{"formula": "(010)-oriented HgZnS2 surface", "sg": "#33", "case": "film thickness 7.9 Å", "xc": "r²SCAN+SOC", "VBM depth below vacuum [eV]": 6.2}